First-principles data

- amorphous SiO2 with 4.1 OH per 100 Å² of surface, RuO4 adsorbed on a full inhibitor layer of butanoic acid (bound by nPrCOOH + OH* → C4H7O2* + H2O; 3.4 per nm²), lateral cell area: 1.45 nm²: r2SCAN+rVV10 (remark: not checked against measurements; one patch of a glass that a learned potential made; the slab has a lower form) molecular adsorption energy (negative if bound) -0.57 eV
- cubic Ni2LiSi (Fm-3m), (110)-oriented single crystal, current in the (110) plane at 90° to [1-10], completely diffuse boundary scattering at the surfaces: r2SCAN + a Boltzmann size-effect model (remark: not checked against measurements; its bulk resistivity comes from a calculation that missed its lab check) resistivity at 295 K for a film thickness of 5 nm 12.5 micro-ohm cm, resistivity at 295 K for a film thickness of 10 nm 9.78 micro-ohm cm, resistivity at 295 K for a film thickness of 20 nm 8.16 micro-ohm cm
- bond-breaking step that turns adsorbed CHNH2 into adsorbed CNH2 plus hydrogen adatom on Al/Sc-terminated Al3Sc(111): r2SCAN+rVV10//rev-vdW-DF2 (remark: the same calculation in rev-vdW-DF2 missed its lab check) activation energy (E_a) relative to the adsorbed reactant state 1.43 eV
- the product complex of the gas-phase reaction NH3 + Si(OCH3)(OSiH3)3 → Si(OH)(OSiH3)3 + CH3NH2, singlet; second reactant: a molecular model of a methoxy group; surface modeled: silica: PW6B95-D3(BJ)//ωB97X-D3(BJ) (remark: not checked against measurements) 298 K enthalpy referenced to the isolated reactants -50.4 kJ/mol
- amorphous InGaZnO4 cooled from the melt at 270 K/ps, O atom (bonded to 3 In; 2.79 Å from the defect) at an O vacancy holding two H (charge +2; as one H on metal and a hydroxyl; the missing O was bonded to 2 In, 1 Ga and 1 Zn; nearest metals Ga at 1.7 Å, Zn at 2.2 Å, In at 2.3 Å, In at 2.3 Å and In at 3.7 Å): r²SCAN (remark: such values missed their lab check; a learned potential made the glass) C_Q (e²qQ/h) of ¹⁷O -4.07 MHz, η_Q 0.89
- In2O3 with an amorphous structure, O atom (bonded to 4 In; to 3 In without the defect; 3.38 Å from the defect) at an O vacancy holding one H (charge -1; as H on metal; the missing O was bonded to 3 In; nearest metals In at 1.8 Å, In at 1.9 Å, In at 2.2 Å, In at 3.5 Å and In at 3.5 Å): r²SCAN (remark: not checked against measurements; a learned potential made the glass; it may ionize in a larger cell; metals trap two of the electrons, and in HSE06 such forms are almost never as stable as charge +1; without the cell's charged background, about 0.2 eV higher per unit of positive charge; with the core hole its sign may differ) ΔE_B(O 1s, initial state) with respect to the pristine-film O average -0.27 eV, initial-state O 1s core-level binding energy shift relative to the same atom in the defect-free structure -0.02 eV
- Li2Tl (Cmcm), r2SCAN structure, axes a < c < b: r2SCAN + SOC product of bulk resistivity and electron mean free path for current along a, with constant mean free path 16.1 ×10⁻¹⁶ Ω m², ρλ along the b axis at constant λ 28.8 ×10⁻¹⁶ Ω m², ρλ along the c axis at constant λ 13.1 ×10⁻¹⁶ Ω m², ρ×λ figure of merit (constant mean free path, from the isotropic average of the conductivity tensor) 17.3 ×10⁻¹⁶ Ω m²
- gaseous AsHI, name: hydridoiodoarsenic: ωB97M-V without VV10//ωB97X-D3(BJ) permanent dipole moment 1.17 D
- the gas-phase reaction Si(CH3)3(N(CH3)2) + cyclo[NHSiH2NHSiH2] → Si(CH3)3(NHSiH2NHSiH2N(CH3)2), second reactant: a molecular model of a silazane ring of two Si; surface modeled: silicon nitride: transition-state theory with Eckart tunneling on r2SCAN-D4//ωB97X-D3(BJ) (remark: not checked against measurements; a structure keeps a stray imaginary mode) log10 of the high-pressure-limit rate constant (cm³ molecule⁻¹ s⁻¹) at 100 °C -23.9, log10 of the high-pressure-limit rate constant (cm³ molecule⁻¹ s⁻¹) at 200 °C -22.5, log10 of the high-pressure-limit rate constant (cm³ molecule⁻¹ s⁻¹) at 300 °C -21.5, log10 of the high-pressure-limit rate constant (cm³ molecule⁻¹ s⁻¹) at 400 °C -20.8
- gas-phase EI fragmentation pathway W(CO)(PH3) + e⁻ → [W(PH3)]⁺ + CO + 2e⁻: CCSD(T)//ωB97X-D3(BJ) (remark: not checked against measurements; a large triples correction) thermochemical onset at 0 K 7.77 eV
- the gas-phase dissociative ionization e⁻ + MoOCl3 → MoCl3 + O⁺ + 2 e⁻: ωB97M-V//ωB97X-D3(BJ) (remark: not checked against measurements) thermochemical onset at 0 K 19.59 eV
- rearranged form of bare β-Ga2O3(010), recoil ejection of O from the surface, T = 0 K, cell area A = 1.37 nm², outward recoil ⊥ surface, outermost O bound to 2 substrate Ga atoms: r²SCAN (remark: not checked against measurements) frozen-geometry removal energy E_rem of neutral O 6.33 eV
- amorphous Al2O3 with 7.2 OH per 100 Å² of surface, bis(cyclopentadienyl)dihydridomolybdenum adsorbed on a full inhibitor layer of (dimethylamino)trimethylsilane (bound by SiMe3(NMe2) + H* → SiC3H9* + C2H7N; 2.7 per nm²), lateral cell area: 1.11 nm²: transition-state theory on r2SCAN+rVV10 (remark: not checked against measurements; one patch of a glass that a learned potential made; the slab has a lower form; with estimated vibrations) Arrhenius parameter E_a of molecular desorption at 250 °C 0.53 eV, log₁₀ of the Arrhenius prefactor for desorption of the intact molecule, in s⁻¹, at 250 °C 17.0, log10(k_des/s⁻¹) for molecular desorption at 150 °C 10.8, log10(k_des/s⁻¹) for molecular desorption at 250 °C 12.0, log10(k_des/s⁻¹) for molecular desorption at 350 °C 12.8
- reaction Ru(dmbd)(CO)3* → Ru(dmbd)(CO)2* + CO* on Ru(0001) precovered with 7.5 O per nm², 1.59 nm² cell, dmbd: 2,3-dimethylbutadiene: harmonic transition-state theory on rev-vdW-DF2 (remark: this method missed its lab check on clean surfaces' barriers; may be too fast, as any rise to the separated fragments isn't counted) log10 of the reactive sticking coefficient at 300 °C, neglecting site blocking by the layer 0.0
- Ti(CH3)Cl adsorbed on Al-terminated Al3Ti(110): optB88-vdW//rev-vdW-DF2 (remark: the same calculation in rev-vdW-DF2 missed its lab check) formation energy relative to Ti(s), CH4(g), HCl(g) and H2(g) -1.67 eV
- antipolar Pbca-ZrO2 with 6.25% of the host cations replaced by scandium and 1.56% of the oxygen sites left vacant to compensate, -1% biaxial strain relative to the polar phase's (111) plane, lowest-energy orientation for this phase, one Zr30Sc2O63 SQS cell: HSE06 on r2SCAN+rVV10 geometries (remark: not checked against measurements) calculated band-gap energy (counting any defect levels) 4.9 eV
- metal-insulator-metal structure with Pt(111) electrodes and an amorphous ZrO2 dielectric, model's 17 Zr atoms bonded to seven O in the amorphous ZrO2 in a stack: PBEsol on r2SCAN geometries (remark: atoms' shifts narrowly missed their lab check; one small model of the interface; the shift's zero is unsure by a few tenths of an eV) site-averaged initial-state Zr 3d XPS shift relative to the mean line 3 to 5.5 Å away from the metal in amorphous ZrO2 -0.13 eV, minimum Zr 3d initial-state CLS with respect to the average line position 3–5.5 Å from the metal in a-ZrO2 -0.52 eV, maximum Zr 3d initial-state CLS with respect to the average line position 3–5.5 Å from the metal in a-ZrO2 0.52 eV
- bare, unpassivated (110) RuAl, N atom (bonded to H and 2 C, and to Al of the surface) of intact adsorbed pyrrole, areal coverage of 1.00 per square nanometer: RPBE ΔSCF on r2SCAN+rVV10 geometries (remark: its lab check passed, but had no case like this) N 1s binding energy (referenced to the Fermi level, calibrated to one measured line) 399.64 eV
- the aqueous cleavage of the Ga-O bond of Ga(OH)2(H2O)-OZn(OH)(H2O)2 (a cluster model of an oxide of In, Ga, Zn or Sn, such as IGZO or ITO) by acid hydrolysis with H3O⁺, 3 further explicit waters, etchant at 1 mol/L, hydrolysis: PBE0-D3(BJ)/SMD//B3LYP-D4 (remark: this method missed its lab check; the change with temperature is unreliable; the metal has fewer neighbors than in many solids, so may react far more easily than its film; the metal may hold too few waters; ωB97M-V's barriers on metals are below measured ones; forms with a further bridge, which can be much lower, were left out) decadic logarithm of the Eyring–Polanyi rate per bond in s⁻¹ at 80 °C with etchant at 1 mol dm⁻³ 3.6, decadic logarithm of the Eyring–Polanyi rate per bond in s⁻¹ at 160 °C with etchant at 1 mol dm⁻³ 5.1
- cubic boron arsenide (F-43m), N_As defect, defect charge q = 0, n_def = 1 × 10^20 cm^-3, T = 300 K, RTA solution: r2SCAN + T-matrix and Boltzmann transport (remark: this method missed its lab check) upper cutoff frequency for 50% of the cumulative phonon thermal conductivity 3.6 THz, MFP below which phonons contribute 50% of the lattice thermal conductivity 370 nm
- tetragonal Al3Ru2 (I4/mmm), off-center substitutional F at the Al site, 4e sublattice of Al: RPBE + defect scattering theory (remark: not checked against measurements) average residual resistivity per at.% over crystal directions, dilute limit 46.5 μΩ cm per at.%
- acid dissociation [Pt(H2O)4]²⁺ ⇌ [Pt(OH)(H2O)3]⁺ + H⁺ in water: ωB97M-V/C-PCM//B3LYP-D4 with no outer waters and a literature proton hydration energy (remark: the same calculation in ωB97M-V/SMD missed its lab check) dissociation constant (pKa, 25 °C) -8.5
- RbC8 (Fddd), r2SCAN structure, axes a < b < c: LAK + Boltzmann transport with a constant mean free path (remark: not checked against measurements) orbital magnetoresistance with the field perpendicular to the current (three-axis average, field × mean free path = 100 T nm) 1.4 %, orbital magnetoresistance with the field perpendicular to the current (three-axis average, field × mean free path = 1000 T nm) 49 %, orbital Δρ_∥/ρ_0 averaged over three axes at Bℓ = 100 T·nm 0.65 %, orbital Δρ_∥/ρ_0 averaged over three axes at Bℓ = 1000 T·nm 17 %
- polar o-phase (Pca21) Hf0.5Zr0.5O2 (111) layer between two grounded Cr (111) contacts, film: 6 cation layers, ordered alloy, single domain, electrodes: BCC Cr strained to film, interfaces: abrupt, polarization reference: cubic fluorite: r2SCAN+rVV10 (remark: this method missed its lab check; the electrode is strained by up to 6.0%; sensitive to spin; includes any change in the interface's bonding) change in electron barrier height on polarisation reversal (pointing away from the electrode minus towards it) -0.42 eV, n-type SBH difference between polarization states (away from minus toward the electrode, scaled to large film thickness) -0.34 eV, λ_eff of the electrode/film interface -0.047 Å